Calculated properties

crystal & symmetry & functional & reaction energy for replacement of a hole by a proton [eV] \\
\hline
orthorhombic cesium molybdate & - & derived from the study of a defect (r2SCAN, against HSE06's band edges), and from the study of self-trapping (r2SCAN, with the carrier's self-interaction removed) & -1.57 \\
TbCuW$_2$O$_8$ & P$\bar{1}$ & derived from the study of a defect (r2SCAN, against HSE06's band edges), and from the study of self-trapping (r2SCAN, with the carrier's self-interaction removed) & -0.07 \\